[r2SCAN+rVV10] Na2NiF4 (I4/mmm): computed least direct gap = 3.50 eV
[HSE06 hybrid DFT] AgSbP2S6 (P-31c): computed least direct gap = 2.51 eV
[r2SCAN+rVV10] CrSiN2 (I-42d): computed least direct gap = 0.47 eV
[HSE06 hybrid DFT] Sr2EuSnS4 (Cmmm): computed least direct gap = 1.91 eV
[HSE06 hybrid DFT] CsNaF2 (Cmcm): computed least direct gap = 7.76 eV
[HSE06 hybrid DFT] In2Th3I14 (C2): computed least direct gap = 2.88 eV
[HSE06 hybrid DFT] TiCo2Be (Fm-3m): computed least direct gap = 0.45 eV
[r2SCAN+U] GdScWO6 (P21): computed least direct gap = 3.67 eV